crystal, symmetry, case, method, remark, result
LuScMn2Fe2C4, C2, -, AM05, -, electronic DOS in a window of about ±0.4 eV centered on the Fermi energy 0.584 states/eV per atom
Sc2Cu2Sn (100) surface, P4/mbm, 10.6 Å slab, N12, -, calculated VBM–CBM gap 0.00 eV
Ru2CuAl3 (001) surface, Pmma, 12.6 Å slab, DFT-PBEsol, -, E_surf 1.54 J/m2
CaIrGaAl, R3m, -, DFT-r2SCAN, -, cell length a 4.282 Å; lattice constant c 15.77 Å
Ag2Al5, I4/mmm, "V(Al)^{×} defect (next to 8 Ag and 4 Al), simulation box of 35 atoms", DFT-PBEsol, doubtful, electronic DOS in a window of about ±0.4 eV centered on the Fermi energy 0.330 states/eV per atom
Fe4Pt3Ni, P4/mmm, -, PBEsol+DMFT, -, maximum long-time d-shell magnetic moment in the paramagnetic phase 2.487 μ_B; largest instantaneous d-electron local moment 2.755 μ_B
Y5SnTe4, I4/m, "V(Y)^{×} defect (next to 2 Sn and 4 Te), simulation box of 30 atoms", DFT-HSE06, -, electronic DOS in a window of about ±0.4 eV centered on the Fermi energy 0.341 states/eV per atom
V4CrFe3, P4/mmm, "Cr(V)^{×} defect (8-fold site), simulation box of 32 atoms", DFT-PBEsol, -, electronic DOS in a window of about ±0.4 eV centered on the Fermi energy 1.063 states/eV per atom; spin polarisation of the electronic states near the Fermi level 31.15 %; M_tot per cell 7.318 μ_B; largest single-site spin moment (m_max) 1.729 μ_B